Computed values

According to hybrid DFT (HSE06), cubic sodium copper hafnium selenide (NaCu3HfSe4) (space group P-43m, no. 215) has a calculated E_g of 2.43 eV.
According to DFT (r2SCAN), KAsP2S6 (space group P1) has a calculated E_g of 2.34 eV.
At the hybrid DFT (HSE06) level, cubic thulium iridium telluride (TmIrTe) (space group F-43m, no. 216) (remark: 4f levels left out) shows a calculated E_g of 0.00 eV.
At the hybrid DFT (HSE06) level, GeOF2 (space group Cc) shows a calculated E_g of 5.36 eV.